DFT results

| Crystal | System | Functional | Remark | Result |
|---|---|---|---|---|
| an O vacancy near the interface of SiO2 on Si0.75Ge0.25(001) strained to Si | 0.9 Å into the Si0.75Ge0.25 from interface 1, total charge 0, reaction: among the atoms of Si-Si + NH3, a step that breaks N-H and forms Si-H | r²SCAN+rVV10 + transition-state theory with a kT/h prefactor | one path at one site in one model; a more direct path may be much lower; not checked against measurements | log10 of the zero-point-energy-corrected forward reaction frequency in Hz (s⁻¹) at 125 °C 9.4; log10 of the zero-point-energy-corrected forward reaction frequency in Hz (s⁻¹) at 400 °C 11.1; log10 of the ZPE-corrected reverse rate constant in s⁻¹ at 125 °C 3.0; log10 of the ZPE-corrected reverse rate constant in s⁻¹ at 400 °C 7.3 |
| regular Si-O bond near the interface of HfO2/nitrided SiO2 on Si(001) | 1.4 Å into the amorphous SiO2 from interface 2, the first interface of SiO2 with HfO2, total charge 0, reaction: Si-O + H2 → Si-H + H-O | r²SCAN + transition-state theory with a kT/h prefactor | one path at one site in one model; an end point may not be fully relaxed; the path dips below its start; the reactants have a lower arrangement; not checked against measurements | log10 of the zero-point-energy-corrected forward reaction frequency in Hz (s⁻¹) at 125 °C -14.4; log10 of the zero-point-energy-corrected forward reaction frequency in Hz (s⁻¹) at 400 °C -3.0 |
| an As dangling bond (backed by one Al, one Ga and one In) near the interface of Al2O3 on As-terminated In0.5Ga0.5As(001) | 1.1 Å into the In0.5Ga0.5As from interface 1, the upper As-terminated (001) face of In0.5Ga0.5As against Al2O3, total charge 0, reaction: As-H + H′2 → As-H′ + HH′ | r²SCAN + transition-state theory with a kT/h prefactor | one path at one site in one model; an end point may not be fully relaxed; more than one step, with one saddle converged; not checked against measurements | log10 of the zero-point-energy-corrected forward reaction frequency in Hz (s⁻¹) at 125 °C 5.4; log10 of the zero-point-energy-corrected forward reaction frequency in Hz (s⁻¹) at 400 °C 8.7 |